Computed values

DFT-PBEsol run on BaCoPd4 (#187) finished: compression modulus = 116 GPa
DFT-r2SCAN run on KBa2Mn2As3 (Cmcm) finished: compression modulus = 34 GPa